DFT results

## amorphous As2Se3, reaction As-Se + NH3 → As-NH2 + H-Se of one molecule with one As-Se bond, at one 2.5 Å bond picked as typical, with the attacked As bonded to 3 Se, and the leaving Se to 2 As at an angle of 88° to the bond
PBE0-D3(BJ) on r²SCAN+rVV10 geometries results
remark: a learned potential made the glass; the attacked bond doesn't fully break
theoretical gamma-point energy gap of the simulation cell at the TS geometry: 2.55 eV
theoretical zone-centre energy gap of the cell at the product geometry: 2.59 eV